Computed values

## TaCo2Al (Fm-3m)
PBEsol results
formation energy per atom: -0.48 eV/atom

## VNb2Si2C5 (P3m1)
RPA@r²SCAN results
formation energy per atom: 0.12 eV/atom

## tetragonal NaLaZr₂O₆ (#123)
MACE-MPA-0 (machine-learned potential) results
formation energy per atom: -3.25 eV/atom

## CsScTe2 (Ama2)
TPSS results
remark: doubtful: it includes the strain energy of another functional's geometry
formation energy per atom: -1.22 eV/atom

## monoclinic Sc₅Ni (#12)
LDA results
formation energy per atom: -0.13 eV/atom

## orthorhombic NbMoB₂ (#38)
LDA results
remark: doubtful: it includes the strain energy of another functional's geometry
formation energy per atom: -0.70 eV/atom

## HfVAg (P4/nmm)
r²SCAN-L results
remark: doubtful: it includes the strain energy of another functional's geometry
formation energy per atom: 0.02 eV/atom

## monoclinic SnGeSi₂O₈ (#6)
HSE06 results
remark: doubtful: it includes the strain energy of another functional's geometry
formation energy per atom: -2.16 eV/atom